Calculated properties

[DFT (PBEsol)] aluminum nitride, (11-20) film, ~8 Å thick, outermost Al replaced by In: calculated band gap = 0.91 eV
[GLLB-SC] GeSiN2O (space group Cc): calculated smallest direct gap = 5.929 eV
[DFT (PBE)] orthorhombic PtHfGe2 (space group Pmn21), (100) face, film thickness 5.8 Å: surface energy = 1.28 J/m²
[DFT-LDA] tetragonal WAg4O4 (space group I4/mmm), (110) face, film thickness 9.9 Å: calculated band gap = 0.83 eV
[optB86b-vdW] InB3P2Sb2 (space group R3m), (11-20) surface, 9.3 Å film: ionization potential = 4.90 eV
[DFT (PBE)] Ti2CN (space group P-3m1): volume = 9.9 Å³ per atom
[r2SCAN meta-GGA] orthorhombic IrTiO4 (space group Cmmm), (010) face, film thickness 12.9 Å: work function = 6.07 eV
[r2SCAN meta-GGA] alpha-molybdenum disilicide: density of states at the Fermi level = 0.071 states/eV per atom
[DFT (PBE)] L12 Ni3Pt, (111) face, film thickness 10.6 Å: spin polarisation near the Fermi level = -72.16 %, largest spin moment on one atom = 0.801 μB
[rev-vdW-DF2] trigonal Al4Ir2Ru2Mo (space group P3m1), neutral Ru on the Ir site (RuIr) (next to 7 Al and 1 Ru), 36-atom simulation cell: density of states within about 0.4 eV of the Fermi level = 0.740 states/eV per atom
[DFT (PBEsol)] cubic ordered PbSe0.75S0.25 (space group Pm-3m): density = 8.188 g/cm³, mean distance to the nearest neighbour = 3.030 Å, lattice constant a = 6.061 Å, mean distance from S to its 6 nearest neighbours = 3.030 Å, mean distance from Se to its 6 nearest neighbours = 3.030 Å
[DFT-LDA] cubic zirconium oxysulfide (space group P213), (001) face, film thickness 8.6 Å: ionization potential = 5.14 eV
[DFT (PBE)] monoclinic AlInO3 (space group Cc), (010) face, film thickness 12.3 Å: ionization potential = 6.51 eV
[DFT (PBEsol)] β′-CdAg, neutral Cd on the Ag site (CdAg), Ag-rich limit, 32-atom supercell: formation energy = 0.32 eV
[HSE06@PBE] tetragonal tin dioxide (space group I-4): calculated smallest direct gap = 3.874 eV [experiment: SnO2 (rutile, P42/mnm): band gap = 3.7 eV (0 K)]
[r2SCAN+rVV10] CrO3 (space group Ama2), neutral Cr vacancy, 32-atom cell: mean outward shift of the defect site's first shell of neighbours = -0.292 Å, largest shift of a host atom = 1.019 Å